{"formula": "monoclinic P21/c HfO₂ with 3.12% cation-site Be doping and 1.56% of O sites vacant for charge compensation", "case": "epitaxially strained to the (111) plane of the polar phase at +2% biaxial strain, in its own lowest-energy orientation, single Hf₃₁BeO₆₃ SQS", "xc": "r2SCAN+rVV10", "mean Bader charge of O [e]": -1.36}